DFT results

[SevenNet-l3i5 (machine-learned potential)] SnGe2O6 (P-31m): compression modulus = 183 GPa
[PBEsol] ReFeB2 (Amm2): V/N = 8.9 Å³/atom